| Crystal | Symmetry | Theory | Result |
|---|---|---|---|
| AuSnBi | F-43m, #216 | PET-OMat-S (machine-learned potential) | G<sub>Hill</sub> 10.02 GPa; polycrystalline Young's modulus (Hill) 28.70 GPa; elastic stiffness constant C<sub>11</sub> 90.72 GPa; elastic stiffness constant C<sub>12</sub> 59.51 GPa; elastic stiffness constant C<sub>44</sub> 7.40 GPa; ν (Hill average) 0.432 |
| Ta2InAl | I-4m2 | mBEEF | formation energy 0.06 eV atom⁻¹ |